| Formula | Space group | System | Theory | γ_surf [J/m2] |
|---|---|---|---|---|
| In2AlAs3 | Imm2 | (010) surface, 12.6 Å film | PET-OMat-S (machine-learned potential) | 0.47 |